Calculations on InAl(BO3)2 (R-3, #148) with hybrid DFT (HSE06) yield a calculated Eg (direct) of 6.06 eV.